Simulation summary

1. beta-Si3N4, magnesium on the silicon site, charge state -2, free-carrier scattering neglected, defect concentration 1 × 10²⁰ cm⁻³, directionally averaged: HSE06 (partly with r²SCAN force constants) + T-matrix and Boltzmann transport (remark: the same calculation in r2SCAN missed its lab check on dopants that give free carriers; the defect's scattering is probably a little low; this method makes the pure crystal's conductivity far too high) κ_L (300 K, defect IFC perturbation only) 103 W m⁻¹ K⁻¹
2. Si27C18O45H54 model of porous organosilicate glass (SiCOH) with two methyls for every three silicon atoms, reaction Si-O + HBr → Si-Br + H-O of one molecule with one Si-O bond, for one representative 1.62 Å Si–O bond, attacked Si coordinated by 4 O, leaving O by 2 Si, Si–O–Si angle 141°: r²SCAN+rVV10 (remark: this method missed its lab check on reaction energies; the glass is a bond-switching model) product-state energy with the free molecule plus empty glass as the zero of energy (negative = more stable) 0.08 eV